compound & space group & system & functional & result \\
\hline
Eu1 In4 & - & (110) surface slab, thickness ≈ 9 Å, Tl substituted for the outermost In & DFT-r2SCAN & net magnetization 1.4 Bohr magnetons per atom \\
ilmenite MgTiO3 & - & Au dopant on a Mg site (Au_{Mg}), site fraction 1/8 & PET-OMat-S (machine-learned potential) & energy of substitution 7.4 eV \\
Al1 Co2 Ni1 Pt2(010) & C2/m & d_slab = 5.5 Å & vdW-DF-cx & workfunction 4.9 eV \\
SrCaCu2P2 & P-3m1 & (11-20) surface, 6.0 Å film & DFT-PBEsol & E_surf 1.2 J/m^2 \\
Au1 Ir2 Zn3 & Cmmm & - & DFT-r2SCAN & lattice constant a 4.219 Å; lattice parameter b 12.72 Å; c lattice constant 3.147 Å \\
Cu1 Ga2 La1 Mg1 & I-4m2 & - & DFT-r2SCAN & density of states within about 0.4 eV of the Fermi energy 0.464 states/eV per atom \\
Pd2 Pt5 Zn1 & C2/m & - & DFT-PBEsol & density of states within about 0.4 eV of the Fermi energy 0.990 states/eV per atom \\
AlB2-type MgB2 & P6/mmm & Ti substituting for Mg, 1 in 8 & HSE12s & density of states within about 0.4 eV of the Fermi energy 0.180 states/eV per atom \\